Computed values

LAK gives LaLuTa2O8 (P2) an effective mass of electrons of 1.91 m0.

PBE+D3 gives a two-dimensional crystal of silver tetrachloroaluminate (C2/m, no. 12) (2L) an effective mass of electrons of 0.40 m0.

rev-vdW-DF2 predicts that a two-dimensional crystal of gallium selenide (C2/m, no. 12) (2L) has an effective mass of electrons of 0.32 m0.

LDA predicts that GeO4Pb (Pmn21, no. 31) (remark: doubtful: the gap is so narrow that the bands may be inverted) has an effective mass of electrons of 0.50 m0.

LDA predicts that ordered Ge1.5Sn0.5SiN4 (Pm, no. 6) has an effective mass of electrons of 0.35 m0.

GGA-PBE predicts that sodium silver chloride (Na3Ag2Cl5) (C2/m, no. 12) has an effective mass of electrons of 0.38 m0.

r²SCAN+rVV10 predicts that a two-dimensional crystal of H2NiO2 (P-3m1, no. 164) (2L) has an effective mass of electrons of 0.72 m0.

GGA-PBEsol predicts that indium aluminum oxide (InAlO3) (R3c, no. 161) has an effective mass of electrons of 0.28 m0.